compound & system & method & remark & result \\
\hline
SiH2I2/Ti5Si3(0001) with mixed Si/Ti termination & - & detailed balance with unit sticking on rev-vdW-DF2 & this method missed its lab check on binding energies; the program warned about an electronic state; an adsorbate has partly split; some starts fell apart, so it may be short-lived & log10 of the desorption rate constant in s⁻¹ at 200 °C -16.0; log10 of the desorption rate constant in s⁻¹ at 300 °C -10.3; log10 of the desorption rate constant in s⁻¹ at 400 °C -6.3 \\
bare Nb(110) & ordered monolayer of the carboxylic acid C9H18O2 (R-COOH → RCOO* + ½ H2, R = octyl), 4.34 molecules per nm², 1 per cell & rev-vdW-DF2 & this kind of calculation missed its lab check; such tilts were far too large; a carboxylate has bent over, and binds through its carbon too & cant angle of the chains from the surface normal 39 deg \\
c-elemental silicon & Si_i–Au_Si center, ground-state configuration in each charge state & DD-r2SCAN & - & lowest diagonal component of the elastic dipole tensor in its principal axes, for charge state -1 and a Fermi level at the valence band edge (positive if it swells the crystal) 5.2 eV; intermediate principal value of the elastic dipole tensor (positive = expansive) for charge state -1, Fermi level at the VBM 5.2 eV; maximum principal elastic dipole, charge -1, E_F − E_VBM = 0 (positive for expansion) 15.7 eV \\
a-Si:H (10% H, H12Si108 cell) & reaction Si-H + CH3OH → Si-OCH3 + H2 of one molecule with one Si-H bond, representative 1.49 Å Si–H bond, attacked Si with 1 H + 3 Si neighbours, leaving H with 1 Si & r2SCAN+rVV10 & a learned potential made the glass; some cells of the glass have a lower form & zero-point energy correction to the pre-reaction complex energy (relative to the free gas and the empty glass) 0.03 eV; transition-state ΔZPE with respect to the free molecule and the bare glass -0.09 eV; ZPE-corrected minus uncorrected reaction energy (relative to the free gas and the empty glass, by-product released to the gas phase) -0.16 eV \\
In-Ga-O in the amorphous phase (In:Ga at. ratio 1:5) & O atom (bonded to 1 In and 2 Ga at 1.80 to 2.34 Å), quenched sample no. 3, free of defects & DFT-r2SCAN & such values missed their lab check; a learned potential made the glass & ¹⁷O quadrupolar coupling constant C_Q 6.19 MHz; EFG tensor asymmetry 0.52 \\
silanol-terminated SiO2 (α-cristobalite, (101) face) with 4.9 single ≡Si–OH sites per nm² & surface O atom (bonded to Si, and to V of the adsorbate; 0.3 Å below the adsorbate-free surface's top heavy atom) beside the adsorbed product of the step O-VO(OiPr)2* + H2O → O-V(OH)2(OiPr)2* (earlier: VO(OiPr)3 binds at O-H and loses OiPr as iPrOH), surface coverage 0.61 nm⁻² & r2SCAN+rVV10 & the product may have lower forms & d(O–Si) 1.62 Å; O–V bond length to the adsorbate 1.83 Å \\
gaseous Ga(NEt2)2 & name: bis(diethylamido)gallium & binary-encounter-Bethe (BEB) theory on G0W0 levels//ωB97X-D3(BJ) & not checked against measurements & electron energy at the ionization cross section maximum 72 eV \\
indium on the arsenic site near the HfO2/indium-terminated InAs(001) interface & site 8.2 Å inside InAs from interface 1, where the upper (001) face of InAs, terminated by cations, meets HfO2, with 4 In nearest neighbours & TASK & one site in one model; one charge is only metastable; includes a wider rearrangement of the stack; not converged with the cell's size; the same calculation in HSE06 missed its lab check & (+3/+2) charge transition level above the VBM of InAs -0.51 eV \\
amorphous InGaZnO4 surface model (OH coverage = 6.9 nm⁻²) & band of the O-H stretch of OH bonded to two Ga (one mode per cell) at the reacting site after the step O-GaMe2* + H2O → O-GaMe(OH)* + CH4 (earlier: GaMe3 binds at O-H and loses Me as CH4), computational cell 1.2 nm² in area & rev-vdW-DF2 & not checked against measurements; one small patch, and a learned potential made the glass; the product may have lower forms & out-of-plane IR intensity per cell 11 km/mol \\
freestanding (001)-oriented Hf0.5Zr0.5O2 thin film 6 cation layers thick, cut from the ferroelectric orthorhombic Pca2_1 phase & polarization along c, alternating Hf and Zr planes, 1×2 surface cell, 2 × (OH⁻ on +P, H⁺ on −P), 1 Sr on Hf sites and 1 O vacancy per 53 Å² cell, dopants in the surface cation layer on the −P side & r2SCAN+rVV10 & not checked against measurements & mean change on doping in the bond vectors of cation layer 1, counted from the polarization's positive face 0.00 Å; mean change on doping in the bond vectors of cation layer 2, counted from the polarization's positive face 0.01 Å; mean change on doping in the bond vectors of cation layer 3, counted from the polarization's positive face 0.02 Å; mean change on doping in the bond vectors of cation layer 4, counted from the polarization's positive face 0.06 Å; mean change on doping in the bond vectors of cation layer 5, counted from the polarization's positive face 0.28 Å; mean change on doping in the bond vectors of cation layer 6, counted from the polarization's positive face 0.64 Å \\
silicon-rich hydrogenated amorphous silicon nitride (SiN:H) with 13% H (modelled as Si52N56H16) & reaction Si-H + H2 → Si-H + H2 of one molecule with one Si-H bond, at one 1.5 Å bond picked for a low transition state, with the attacked Si bonded to 1 H, 1 N and 2 Si, and the leaving H to 1 Si, at the transition state & r2SCAN+rVV10 & the glass is a bond-switching model; a higher saddle may lie on the way & imaginary frequency ω_i of the unstable mode in an otherwise rigid glass 504 cm⁻¹; Si(attacked)–H(leaving) distance 1.82 Å; r(Si_attacked–H_mol) for the molecule's attacking atom 2.71 Å; distance between the molecule's attacking and transferred hydrogen atoms 1.36 Å; H···H separation (leaving atom to transferred atom) 0.84 Å \\
amorphous HfO2 sandwiched between TaN(001) electrodes with 4.8 additional O atoms/nm² & Si on Hf's site (3.0 Å into the amorphous HfO2 from the electrode's outer plane; nearest its centre are Si at 0.0 Å, O at 1.6 Å and O at 1.6 Å) in a stack & PBEsol on r2SCAN geometries & atoms' shifts narrowly missed their lab check; one small model of the interface; the stack has a lower, rebuilt form; includes a wider rearrangement of the stack & mean defect-induced chemical shift of the hafnium 4f binding energy (initial state, 2 atoms at 3.7 Å from the defect centre) 0.11 eV; initial-state shift in the 1s binding energy of one nitrogen atom caused by the defect centered 3.7 Å away -0.10 eV; initial-state shift in the 1s binding energy of one oxygen atom caused by the defect centered 3.8 Å away -0.06 eV \\